Calculated properties

With hybrid DFT (HSE06), we obtain for a carbon divacancy in 3C-carborundum (3C polytype, charge +1, spin 1/2, about Cs symmetry, nucleus: Si with 2 C at 2.02 Å and 3 Si at 2.38 to 2.63 Å, 2.63 Å from the atom with the most spin) a local spin population from Voronoi analysis of 0.099 electrons, a s-projected spin magnetization within the atom's PAW sphere of -0.011 electrons, a site-projected net spin of p character (PAW sphere) of 0.001 electrons and a d-orbital spin population in the atom's PAW sphere of 0.029 electrons.

With DFT (r2SCAN), we obtain for the Σ3 (111)[1-10] symmetric tilt grain boundary in rock-salt TaC a min. C-C interatomic distance, d_min of 2.68 Å, a smallest distance between an carbon atom and any tantalum atom of 2.21 Å and a min. Ta-Ta interatomic distance, d_min of 3.12 Å.

Calculations on the C11b WSi2(110) / 4 atomic planes of bcc Ta(110) / C11b WSi2(110) junction (listed from the bottom up, matched at 3:7:3 surface cells, strained by up to 1.9%, each crystal's close-packed rows turned from the last one's by 6° then 6°) with PBEsol + Landauer transport (remark: the same calculation in r2SCAN missed its lab check on sharp joins of pure metals; an idealized interface; sensitive to the cell, as the crystal has few channels) yield a specific resistance of 8.88 fΩ m², a mean probability of electron backscattering at the interface of 54.7 % and a Landauer conductance per unit area of 0.06157 ×10¹⁵ S/m².

With LAK on r2SCAN geometries, we obtain for an O atom (bonded to 1 Ga and 3 Zn; 3.85 Å from the defect) at interstitial H (charge +1; as a hydroxyl; nearest metals Zn at 2.3 Å, Zn at 2.4 Å, Ga at 2.5 Å, Zn at 2.5 Å and Zn at 2.6 Å) in a-Ga-Zn-O (cation ratio Ga:Zn = 1:2) (remark: such values missed their lab check; a learned potential made the glass) a ¹⁷O C_Q of 2.48 MHz.

With DD-r2SCAN, we obtain for iridium substituting for silicon in beta-trisilicon tetranitride [P63/m] (net spin 0 μB at charge -3 and 1 μB at charge -4) (remark: a lower electronic state was found; an unsure charge correction; such values missed their lab check) a lattice relaxation energy in charge state -3, starting from the relaxed structure of charge state -4 of 1.28 eV, a Huang–Rhys factor on the q = -3 potential energy surface, starting from the q = -4 structure of 43, an effective phonon energy at charge -3, -3/-4 configuration coordinate of 26 meV, a lattice relaxation energy in charge state -4, starting from the relaxed structure of charge state -3 of 1.18 eV, a Huang–Rhys factor on the q = -4 potential energy surface, starting from the q = -3 structure of 39 and an effective phonon energy at charge -4, -3/-4 configuration coordinate of 26 meV.

With r2SCAN-D4/SMD//B3LYP-D4, we obtain for the aqueous cleavage of the Si-N bond of Si(NH2)3-NH2 (a cluster model of silicon nitride) by OH⁻ (3 further explicit waters, etchant at 1 mol/L, associative path) (remark: this method missed its lab check; the change with temperature is unreliable; ωB97M-V's Si-N barriers are far below those from measured etch rates) a log₁₀(k_TST/s⁻¹) per bond (80 °C, [etchant] = 1 M) of 1.3.

Calculations on the dissociation of adsorbed CH3N into adsorbed CH3 and N on Ni(111) with RPBE//rev-vdW-DF2 (remark: not checked against measurements) yield a reaction energy with each species adsorbed separately of 0.63 eV.

Calculations on the Mg–Mo pair (neutral atoms, isolated) (lowest electronic state found) with scalar-relativistic r2SCAN yield an energy spacing of the two most stable electronic configurations identified at an interatomic distance of 0.2 Å of 0.72 eV, an energy spacing of the two most stable electronic configurations identified at an interatomic distance of 0.45 Å of 0.07 eV, an energy spacing of the two most stable electronic configurations identified at an interatomic distance of 0.5 Å of 0.84 eV, an energy spacing of the two most stable electronic configurations identified at an interatomic distance of 0.8 Å of 0.53 eV, an energy spacing of the two most stable electronic configurations identified at an interatomic distance of 1 Å of 0.89 eV and an energy spacing of the two most stable electronic configurations identified at an interatomic distance of 1.1 Å of 0.02 eV.

With RPBE on rescaled r2SCAN geometries, we obtain for a free-standing 4.01 nm thick (110) film of Mo [Im-3m] (18 atomic layers, 300 K, current along [001]) (remark: not checked against measurements) a ballistic electrical conductance per unit transverse length of 64.9 G₀/nm, a conductance per unit cross-section in the ballistic limit of 1.24 ×10¹⁵ S/m², a specific ballistic conductance (G/A) divided by its bulk value of 0.999 and a relative conductivity σ/σ_bulk (constant-τ approximation, same τ for both) of 0.911.

With DD-r2SCAN, we obtain for a vacancy of Ga next to interstitial H in wurtzite GaN [P63mc] (net spin 1 μB at charge +1 and 2 μB at charge 0) (remark: the spin is unsure; may be a broken-symmetry spin state; other motions may carry the capture; such barriers missed their lab check, and real ones can be far lower) a Marcus-theory energy barrier to electron capture, initial charge +1 of 1.85 eV.

Calculations on the reaction HfCl4 → HfCl3* + Cl* on amorphous SiO2 with 4.1 Si-CH3 per nm² (1.45 nm² cell) with rev-vdW-DF2//r2SCAN+rVV10 (remark: not checked against measurements; may include the release of crowding strain; one patch of a glass that a learned potential made; the slab may have a lower form) yield an energy of the adsorbed products relative to the separated reactants of -1.31 eV.

With PW6B95-D3(BJ)//ωB97X-D3(BJ), we obtain for an intermediate of the gas-phase ligand exchange HfCl4 + AlH3 → HfHCl3 + AlH2Cl (singlet, with both the old and the new bonds) (remark: not checked against measurements) an enthalpy relative to the separated reactants at 298 K of -110.8 kJ mol⁻¹.